{"compound": "ErTlS2", "space_group": "R-3m", "method": "r²SCAN+rVV10", "r.m.s. amplitude of thermal vibration of Tl along the c-axis at T = 298 K [Å]": 0.157, "square root of the mean-square displacement (MSD) of Tl along an axis normal to c at 298 K [Å]": 0.142, "r.m.s. amplitude of thermal vibration of Er along the c-axis at T = 298 K [Å]": 0.097, "square root of the mean-square displacement (MSD) of Er along an axis normal to c at 298 K [Å]": 0.081, "r.m.s. amplitude of thermal vibration of S along the c-axis at T = 298 K [Å]": 0.095, "square root of the mean-square displacement (MSD) of S along an axis normal to c at 298 K [Å]": 0.091}
{"compound": "RhSbSe4", "space_group": "C2/m", "method": "r²SCAN+rVV10", "Se a-axis RMS displacement at 298 K [Å]": 0.092, "root mean square displacement (RMSD) of Se along the crystallographic b axis at 298 K [Å]": 0.084, "r.m.s. amplitude of thermal vibration of Se along the c-axis at T = 298 K [Å]": 0.085}
{"compound": "SnCdAg2S4", "space_group": "Pmn2_1", "method": "r²SCAN+rVV10", "Ag a-axis RMS displacement at 298 K [Å]": 0.219, "root mean square displacement (RMSD) of Ag along the crystallographic b axis at 298 K [Å]": 0.194, "r.m.s. amplitude of thermal vibration of Ag along the c-axis at T = 298 K [Å]": 0.186, "Cd a-axis RMS displacement at 298 K [Å]": 0.146, "root mean square displacement (RMSD) of Cd along the crystallographic b axis at 298 K [Å]": 0.162, "r.m.s. amplitude of thermal vibration of Cd along the c-axis at T = 298 K [Å]": 0.157}
{"compound": "FeSr2F7", "space_group": "P2_1/c", "method": "r²SCAN+U", "Sr a-axis RMS displacement at 298 K [Å]": 0.091, "root mean square displacement (RMSD) of Sr along the crystallographic b axis at 298 K [Å]": 0.084, "r.m.s. amplitude of thermal vibration of Sr along the c-axis at T = 298 K [Å]": 0.084, "Fe a-axis RMS displacement at 298 K [Å]": 0.078, "root mean square displacement (RMSD) of Fe along the crystallographic b axis at 298 K [Å]": 0.076, "r.m.s. amplitude of thermal vibration of Fe along the c-axis at T = 298 K [Å]": 0.077}
{"compound": "Y3Pd2Si3", "space_group": "Cmcm", "method": "r2SCAN", "Si a-axis RMS displacement at 298 K [Å]": 0.072, "root mean square displacement (RMSD) of Si along the crystallographic b axis at 298 K [Å]": 0.086, "r.m.s. amplitude of thermal vibration of Si along the c-axis at T = 298 K [Å]": 0.084}
{"compound": "NiSO4", "space_group": "Cmcm", "method": "r²SCAN+U", "O a-axis RMS displacement at 298 K [Å]": 0.082, "root mean square displacement (RMSD) of O along the crystallographic b axis at 298 K [Å]": 0.083, "r.m.s. amplitude of thermal vibration of O along the c-axis at T = 298 K [Å]": 0.083}
{"compound": "CdI2-type VI2", "method": "r²SCAN+U+rVV10", "r.m.s. amplitude of thermal vibration of V along the c-axis at T = 298 K [Å]": 0.125, "square root of the mean-square displacement (MSD) of V along an axis normal to c at 298 K [Å]": 0.105, "r.m.s. amplitude of thermal vibration of I along the c-axis at T = 298 K [Å]": 0.122, "square root of the mean-square displacement (MSD) of I along an axis normal to c at 298 K [Å]": 0.113}
{"compound": "Ge2SbSe3", "space_group": "P21/m", "method": "r²SCAN+rVV10", "Ge a-axis RMS displacement at 298 K [Å]": 0.156, "root mean square displacement (RMSD) of Ge along the crystallographic b axis at 298 K [Å]": 0.116, "r.m.s. amplitude of thermal vibration of Ge along the c-axis at T = 298 K [Å]": 0.152, "Sb a-axis RMS displacement at 298 K [Å]": 0.157, "root mean square displacement (RMSD) of Sb along the crystallographic b axis at 298 K [Å]": 0.101, "r.m.s. amplitude of thermal vibration of Sb along the c-axis at T = 298 K [Å]": 0.158}